Computed values

5-layer stack of WSe2 in AbA CaC AbA BcB CbC stacking, site order: bottom to top, uppercase = anion
functional: rev-vdW-DF2
remark: not checked against measurements
theoretical energy band gap: 1.04 eV

Ca-doped, O-deficient tetragonal Hf0.5Zr0.5O2 (P42/nmc) with Ca on 3.12% of cation sites and compensating vacancies on 1.56% of O sites, fully relaxed, single Zr16Hf15CaO63 SQS
functional: HSE06 on r2SCAN+rVV10 geometries
remark: not checked against measurements
theoretical energy band gap (counting any defect levels): 5.64 eV

Nb-substituted SrTiO3 perovskite (2 Nb replacing Ti, 1 Sr vacancy, 8-f.u. cell), lowest-energy configuration found, zero stress, space group P2
functional: DD-PBE0 on r2SCAN+rVV10 geometries
remark: not checked against measurements
theoretical energy band gap: 3.36 eV

polar o-phase ZrO2 (Pca2_1) doped with La on 6.25% of cation sites, with 1.56% of the O sites vacant for charge compensation and a further 3.12% vacant uncompensated, fully relaxed, single Zr30La2O61 SQS
functional: r2SCAN
remark: not checked against measurements
theoretical energy band gap (counting any defect levels): 0.52 eV

Be-doped, O-deficient tetragonal Hf0.5Zr0.5O2 (P42/nmc) with Be on 3.12% of cation sites and compensating vacancies on 1.56% of O sites, fully relaxed, single Zr16Hf15BeO63 SQS
functional: LDA
remark: not checked against measurements
theoretical energy band gap (counting any defect levels): 4.07 eV

polar o-phase of ZrO2 (Pca2₁), (111) epitaxial film, in-plane biaxial strain +1%
functional: HSE06 on r2SCAN+rVV10 geometries
remark: not checked against measurements
theoretical energy band gap: 5.50 eV

180° polarization domain wall on the (010) plane of orthorhombic HfO2 (space group No. 29, Pca2_1), with the tetragonal pattern reversed and the polar layers in register, which is locally Pbca, strained across the polar axis by -3% along a and 0% along b
functional: r2SCAN+rVV10
remark: not checked against measurements
theoretical energy band gap (of a single domain, on the supercell's k-mesh): 4.93 eV
theoretical energy band gap (with the walls, on the supercell's k-mesh): 4.84 eV
valence band edge relative to the single-domain value: -0.02 eV
change in conduction band minimum from the single-domain value: -0.10 eV

Er-doped m-ZrO2 (P21/c), 6.25 cat% Er, with 1.56% compensating O vacancies, epitaxial constraint: polar phase (001), biaxial strain -2%, orientation of lowest energy for this phase, 1 SQS, Zr30Er2O63
functional: HSE06 on r2SCAN+rVV10 geometries
remark: not checked against measurements; 4f levels left out
theoretical energy band gap (counting any defect levels): 5.16 eV